Relaxed structures from a DFT study of Ti on Hf's site near the interface of monoclinic HfO2(001) on amorphous SiO2

They can include metastable forms and reference structures, such as a clean host or a free molecule. Learned potentials proposed many of the starting structures, and made any amorphous part.

A periodic cell (Hf99O356Si78Ti), relaxed in HSE06:
534
Lattice="11.5873 11.5557 0 -11.3424 11.5557 0 0 0 26.6217" pbc="T T T"
O -0.97 1.818 0.101
O 0.503 4.048 0.056
O 1.045 6.661 0.122
O 7.945 8.827 0.102
O -3.537 8.851 0.119
O -8.001 11.341 0.099
O 3.441 11.267 0.083
O -0.839 13.377 0.112
O 0.661 15.625 0.058
O 3.008 20.2 0.088
O 2.895 8.482 0.169
O 1.309 18.291 0.212
O 6.276 15.697 0.312
O -5.168 15.76 0.315
O -1.844 5.295 0.525
O 0.62 9.264 0.508
O 2.915 13.813 0.522
O -8.557 13.877 0.517
O -1.691 16.853 0.519
O 0.721 20.864 0.514
O -3.881 11.824 0.618
O 7.581 11.798 0.626
O 5.422 7.06 0.721
Hf -5.771 11.419 0.682
Hf 5.69 11.403 0.687
O -6.012 7.02 0.761
Ti 3.715 6.771 0.862
Hf 3.669 18.334 0.948
Hf -1.459 9.001 0.969
Hf -1.329 20.573 0.97
Hf 0.78 2.233 1.224
Hf 0.917 13.764 1.227
Hf -3.711 4.487 1.252
Hf -3.556 16.042 1.254
Hf -2.211 12.335 1.41
Hf 9.246 12.345 1.409
Hf 4.849 14.74 1.393
Hf -6.613 14.808 1.392
Hf 0.124 5.579 1.579
Hf 2.416 10.036 1.564
Hf -9.05 10.104 1.552
Hf 0.262 17.134 1.585
Hf -4.647 7.998 1.683
Hf 6.846 8.008 1.693
O 3.669 5.068 1.752
O 1.325 11.844 1.781
O -10.146 11.869 1.776
O -3.022 14.236 1.818
O 8.43 14.238 1.817
O 3.737 16.451 1.757
O -5.616 9.743 1.885
O 5.868 9.725 1.894
O -0.851 7.346 2.002
O -0.711 18.906 2.003
O -1.336 10.682 2.403
O 10.129 10.688 2.398
O -5.879 13.042 2.356
O 5.591 12.993 2.362
O -3.596 17.728 2.446
O 0.916 3.771 2.542
O -3.735 6.167 2.466
O 1.034 15.322 2.543
O 3.299 8.324 2.599
O -8.179 8.364 2.566
O -0.647 1.745 2.738
O -2.852 8.666 2.722
O 8.61 8.667 2.714
O -0.512 13.289 2.74
O 3.86 10.944 2.781
O -7.605 10.982 2.783
O -5.03 15.581 2.826
O 6.422 15.57 2.831
O 1.804 17.824 2.821
O 1.582 6.259 2.878
O -1.168 5.102 3.224
O 3.67 14.403 3.23
O -7.796 14.466 3.191
O -1.016 16.667 3.222
O 1.248 9.721 3.268
O -3.201 12.109 3.281
O 8.266 12.112 3.285
O 1.379 21.3 3.272
O -5.582 7.59 3.495
O 5.897 7.573 3.476
Hf 0.347 11.544 3.649
Hf 2.609 4.668 3.694
Hf -1.97 6.965 3.71
Hf -6.629 9.363 3.746
Hf -11.124 11.561 3.652
Hf -4.192 13.845 3.684
Hf 7.271 13.848 3.692
Hf 2.748 16.169 3.695
Hf -1.839 18.52 3.71
Hf 4.826 9.332 3.751
Hf -7.374 12.647 4.009
Hf 4.095 12.598 4.029
Hf 1.776 7.92 4.134
Hf -2.795 10.296 4.1
Hf 8.665 10.304 4.105
Hf 1.898 19.49 4.129
Hf -0.606 3.361 4.154
Hf -5.15 5.694 4.175
Hf -0.478 14.901 4.157
Hf -5.03 17.242 4.179
O 2.063 12.338 4.411
O -9.403 12.374 4.394
O -2.608 3.031 4.516
O 4.325 5.388 4.499
O -4.81 10.035 4.458
O 6.658 10.018 4.464
O -2.482 14.593 4.507
O 4.444 16.948 4.478
O -0.247 7.564 4.572
O -0.112 19.115 4.563
O -0.918 10.555 5.048
O 10.547 10.561 5.044
O -5.485 12.881 5.025
O 5.986 12.87 5.034
O 1.307 3.66 5.098
O -3.251 5.934 5.12
O 1.433 15.194 5.101
O -3.123 17.488 5.108
O 3.653 8.248 5.18
O -7.82 8.259 5.157
O -0.303 1.472 5.337
O -7.088 10.736 5.344
O 4.379 10.72 5.348
O -0.183 13.024 5.337
O 2.079 6.085 5.429
O -2.515 8.39 5.376
O -4.731 15.338 5.386
O 6.729 15.335 5.387
O 2.192 17.636 5.413
O -2.382 19.941 5.368
O 1.365 8.973 5.92
O -3.184 11.306 5.921
O 8.282 11.303 5.923
O -7.745 13.629 5.88
O 3.721 13.598 5.899
O 1.488 20.531 5.915
O -0.966 4.387 5.957
O -5.508 6.596 6.049
O 5.964 6.601 6.048
O -0.84 15.942 5.95
Hf 1.599 1.75 6.278
Hf -2.982 4.059 6.347
Hf -0.61 8.622 6.341
Hf -5.183 10.967 6.289
Hf 6.283 10.96 6.293
Hf 1.721 13.293 6.284
Hf -2.855 15.613 6.344
Hf -0.484 20.18 6.341
Hf 3.937 6.361 6.388
Hf 4.053 17.917 6.375
Hf -8.355 9.664 6.74
Hf 3.106 9.654 6.75
Hf -1.436 11.976 6.71
Hf 10.03 11.98 6.71
Hf -6.023 14.314 6.715
Hf 5.441 14.308 6.715
Hf 0.774 5.069 6.79
Hf -3.765 7.352 6.791
Hf 0.899 16.623 6.786
Hf -3.637 18.908 6.79
O 2.139 11.446 7.043
O -9.325 11.456 7.033
O -4.75 9.129 7.101
O 6.723 9.127 7.108
O -2.368 13.795 7.132
O 9.096 13.795 7.136
O 4.488 16.09 7.138
O 4.38 4.54 7.155
O -0.146 6.86 7.241
O -0.025 18.414 7.232
O -0.586 10.281 7.646
O -0.462 21.838 7.64
O 1.652 3.358 7.711
O -5.135 12.611 7.652
O 6.331 12.606 7.656
O 1.775 14.911 7.71
O -2.894 5.658 7.771
O -7.465 7.963 7.763
O 4.003 7.96 7.779
O -2.768 17.214 7.763
O 0.105 1.293 7.948
O -6.679 10.523 7.928
O 4.789 10.518 7.931
O 0.228 12.845 7.948
O 2.453 5.915 8.046
O -2.11 8.193 8.035
O -4.316 15.182 7.992
O 7.145 15.181 7.993
O 2.574 17.474 8.037
O -1.983 19.75 8.032
O 2.008 9.301 8.51
O -2.517 11.638 8.515
O 8.95 11.638 8.515
O -7.068 13.985 8.529
O 4.403 13.988 8.535
O 2.133 20.863 8.502
O -0.309 4.708 8.618
O -0.185 16.264 8.613
O -4.799 7.037 8.678
O 6.669 7.035 8.678
Hf -5.796 8.809 8.937
Hf 5.671 8.807 8.942
Hf -10.375 11.118 8.87
Hf 1.088 11.113 8.875
Hf -3.43 13.428 8.899
Hf 8.035 13.429 8.901
Hf 3.326 4.209 8.977
Hf 3.447 15.764 8.97
Hf -1.232 6.514 9.069
Hf -1.109 18.068 9.065
Hf -6.64 12.154 9.282
Hf 4.826 12.153 9.283
Hf 0.159 2.896 9.374
Hf -4.363 5.208 9.434
Hf -2.086 9.834 9.358
Hf 9.379 9.834 9.357
Hf 0.282 14.45 9.371
Hf -4.241 16.762 9.434
Hf 2.614 19.114 9.449
Hf 2.492 7.554 9.459
O -4.073 9.538 9.728
O 7.395 9.534 9.733
O -8.636 11.816 9.663
O 2.83 11.814 9.664
O -1.827 2.438 9.871
O 0.529 7.101 9.928
O -1.704 13.992 9.868
O -6.245 16.447 9.867
O 5.219 16.45 9.859
O 0.652 18.66 9.918
O -0.209 10.134 10.203
O -0.086 21.694 10.196
O 2.02 3.183 10.307
O -4.756 12.401 10.25
O 6.71 12.4 10.252
O 2.143 14.737 10.302
O -2.502 5.377 10.396
O -7.039 7.739 10.387
O 4.429 7.739 10.395
O -2.378 16.928 10.387
O 0.468 0.995 10.547
O -6.327 10.23 10.51
O 5.141 10.23 10.513
O 0.589 12.548 10.548
O -4.004 14.847 10.53
O 7.46 14.849 10.53
O 2.837 5.602 10.64
O 2.957 17.157 10.632
O -1.77 7.913 10.733
O -1.647 19.466 10.731
O 2.112 8.832 11.111
O -2.495 10.953 11.136
O 8.971 10.953 11.135
O -7.025 13.181 11.064
O 4.441 13.179 11.064
O 2.233 20.388 11.103
O -0.09 15.426 11.249
O -0.212 3.872 11.254
O -4.749 6.121 11.515
Hf -9.021 12.768 11.525
Hf 2.445 12.766 11.523
O -4.623 17.677 11.518
Hf -2.247 3.628 11.586
Hf 4.713 5.924 11.629
Hf -4.403 10.458 11.601
Hf 7.064 10.459 11.604
Hf -2.125 15.181 11.582
Hf 4.833 17.479 11.622
Hf 0.114 8.248 11.714
Hf 0.238 19.802 11.708
Hf -0.709 11.532 11.832
Hf 10.757 11.534 11.828
Hf -5.214 13.757 11.792
Hf 6.252 13.756 11.792
Hf -7.612 9.465 11.895
Hf 3.855 9.466 11.899
Hf 1.554 4.593 12.035
Hf 1.676 16.147 12.026
O -8.444 11.139 12.339
O 3.02 11.14 12.342
Hf -3.055 7.032 12.389
O -3.942 8.76 12.375
O 7.527 8.762 12.382
Hf -2.931 18.589 12.392
O -6.332 15.414 12.49
O 5.132 15.414 12.487
O 1.462 6.87 12.577
O 1.585 18.423 12.567
O -0.452 9.835 12.711
O -0.326 21.391 12.703
O 2.543 2.892 12.849
O -1.709 13.204 12.797
O 9.758 13.205 12.796
O 2.663 14.446 12.841
O -4.141 12.228 12.876
O 7.326 12.228 12.876
O -7.462 7.704 12.994
O 4.007 7.707 12.998
O -3.729 14.627 13.038
O 7.736 14.626 13.038
O -2.118 4.943 13.089
O -6.011 10.509 13.084
O 5.454 10.51 13.086
O -1.995 16.502 13.079
O -0.983 7.068 13.18
O -10.654 12.203 13.153
O 0.808 12.204 13.157
O -0.857 18.625 13.18
O 3.288 5.389 13.272
O 3.409 16.94 13.268
Si -7.344 14.667 13.544
Si 4.117 14.666 13.539
Si 2.718 6.881 13.59
O -6.565 13.158 13.6
O 4.901 13.159 13.594
Si -3.098 13.26 13.643
Si 8.37 13.26 13.643
O 0.593 16.33 13.647
Si 2.838 18.432 13.585
O 0.469 4.776 13.654
Si -0.881 5.579 13.941
Si -0.757 17.132 13.933
Si -6.313 11.609 14.233
Si 5.152 11.613 14.232
O 1.601 9.821 14.271
O 1.72 21.368 14.264
O -3.399 6.93 14.368
O -3.269 18.482 14.372
Si -10.647 11.27 14.462
Si 0.819 11.277 14.471
O 2.31 7.406 15.066
O -0.681 11.008 15.073
O 10.778 11.005 15.055
O -7.549 11.059 15.071
O 3.918 11.065 15.074
O -7.436 15.085 15.056
O 4.011 15.066 15.055
O 2.423 18.952 15.06
O -3.152 13.236 15.266
O 8.318 13.238 15.265
O -5.211 11.803 15.385
O 6.256 11.811 15.38
O -1.057 5.376 15.541
Si 1.619 8.797 15.538
O -0.938 16.919 15.53
Si 1.734 20.344 15.533
O -2.494 9.093 15.577
O 8.962 9.095 15.582
O -9.842 11.947 15.717
O 1.627 11.96 15.72
Si -3.245 7.653 15.78
Si -3.114 19.201 15.787
O 0.077 8.636 15.962
Si -1.106 9.758 16.025
O 0.191 20.192 15.96
Si -0.989 21.318 16.017
Si -4.456 12.936 16.234
Si 7.01 12.946 16.229
Si -8.573 11.116 16.299
Si 2.896 11.129 16.304
O 6.774 7.835 16.439
O -4.701 7.868 16.425
O -5.349 14.286 16.448
O 6.12 14.299 16.433
Si -6.74 15.132 16.497
Si 4.725 15.139 16.487
O -9.007 9.585 16.672
O 2.46 9.599 16.679
O 4.775 5.146 16.813
O 4.888 16.716 16.772
O -2.457 6.863 16.985
O -2.308 18.421 16.987
Si -1.222 5.833 17.08
Si -1.083 17.378 17.069
O -1.216 10.297 17.527
O 10.251 10.322 17.511
O -7.829 14.509 17.502
O 3.654 14.525 17.515
O 0.128 6.564 17.586
O 4.564 7.707 17.648
O -7.947 11.866 17.57
O 3.526 11.881 17.571
O 0.282 18.092 17.561
O -6.891 7.704 17.669
O -4.13 12.324 17.692
O 7.325 12.333 17.689
Si -5.383 8.314 17.8
Si 6.07 8.316 17.791
Si 4.182 6.153 17.938
O -5.151 9.899 17.904
O 6.311 9.902 17.861
Si 4.323 17.699 17.932
O 2.601 6 18.109
O 2.746 17.542 18.137
O -1.452 4.664 18.223
O -1.317 16.208 18.21
Si -8.281 13.237 18.368
Si 3.201 13.251 18.378
O 1.489 1.702 18.698
Si -4.425 11.086 18.725
Si 7.03 11.081 18.704
O 1.63 13.274 18.712
Si 1.188 6.367 18.779
Si 1.321 17.913 18.775
Si -1.391 10.582 19.09
Si 10.062 10.584 19.076
O -4.809 7.681 19.191
O 6.618 7.715 19.208
O 4.928 5.693 19.293
O 5.104 17.201 19.252
O -2.989 10.695 19.381
O 8.463 10.683 19.36
O -0.592 11.931 19.45
O 10.851 11.931 19.46
O 1.325 7.713 19.641
O 1.441 19.27 19.621
Si -0.758 4.375 19.693
O 0.65 5.176 19.727
O -7.378 13.282 19.688
O 4.107 13.288 19.695
Si -0.634 15.924 19.684
O 0.767 16.734 19.729
Si 0.378 1.464 19.856
O -5.497 11.416 19.884
O 5.952 11.386 19.863
Si 0.515 13.022 19.863
O -0.599 20.94 19.931
O -0.447 2.832 20.005
O -0.709 9.392 19.959
O -0.318 14.385 20.013
Si -5.325 6.42 20.057
Si 6.106 6.456 20.078
O -4.089 5.44 20.331
O -3.998 17.026 20.325
Si 0.739 8.914 20.519
O -9.649 10.12 20.453
O 1.834 10.117 20.468
Si 0.847 20.468 20.496
Si 4.953 12.343 20.684
Si -6.531 12.352 20.687
O -1.675 4.863 20.936
O -1.575 16.416 20.907
O 1.315 12.546 21.212
O -10.159 12.551 21.203
O -6.014 6.814 21.479
O 5.446 6.846 21.516
O -7.666 11.541 21.548
O -5.545 13.302 21.527
O 5.975 13.269 21.509
Si -3.035 16.58 21.54
Si -3.141 5.012 21.564
Si -9.269 11.231 21.583
Si 2.213 11.232 21.594
O 3.815 11.548 21.555
O 5.349 15.743 21.993
O -6.155 15.779 22.028
O 0.68 20.024 22.048
O 0.585 8.468 22.073
O -3.622 15.169 22.139
O 7.874 15.149 22.165
Si -5.12 14.582 22.383
Si 6.374 14.55 22.38
Si 5.027 5.73 22.608
Si 5.15 17.248 22.565
O -3.182 6.195 22.693
O -3.047 17.759 22.675
O -9.748 10.599 23.018
O 1.747 10.6 23.033
O 3.658 17.363 23.107
O 3.552 5.887 23.196
Si 0.792 9.318 23.433
Si 0.872 20.879 23.405
O -5.475 5.838 23.853
O 6.176 14.011 23.903
O -5.28 14.052 23.913
O -5.324 17.405 23.877
O -0.567 21.355 23.941
Si -4.083 6.607 23.994
O -0.643 9.792 23.979
Si -3.929 18.176 23.983
O 7.129 8.18 24.244
O -4.363 8.168 24.265
O -1.197 12.233 24.335
O 10.277 12.244 24.326
O -0.209 2.975 24.41
O 1.704 4.701 24.401
O -0.11 14.523 24.426
O 1.836 16.202 24.363
O -3.156 10.385 24.494
O 8.286 10.419 24.496
Si 3.212 5.171 24.611
O 1.404 8.403 24.616
O -7.797 12.999 24.603
O 3.656 12.956 24.599
Si 3.341 16.708 24.563
O 1.461 19.961 24.596
O -0.786 5.475 24.753
Si -1.632 10.74 24.809
Si 9.818 10.759 24.795
O -0.614 17.045 24.76
Si -6.524 13.996 24.918
Si 4.926 13.963 24.904
O 4.261 15.421 24.936
O -7.197 15.454 24.959
Si 0.315 4.354 25.078
Si 0.461 15.893 25.071
Si -0.359 1.606 25.207
Si -0.244 13.149 25.214
O -3.336 6.016 25.306
Si -4.185 9.416 25.299
Si 7.283 9.419 25.293
O -3.171 17.596 25.292
O -5.506 10.224 25.708
O 5.95 10.192 25.72
O -10.2 12.634 25.681
O 1.255 12.614 25.681
O 3.569 17.753 25.712
Si -1.795 6.206 25.776
O 3.449 6.168 25.826
Si -1.636 17.768 25.771
O -1.371 7.724 25.992
Si 2.89 12.61 25.988
Si -8.569 12.667 25.992
O -1.179 19.273 26.007
Si 1.395 8.135 26.21
Si 1.51 19.77 26.194
O -1.474 10.75 26.427
O 9.98 10.75 26.412
O -6.118 13.419 26.391
O 5.335 13.364 26.374
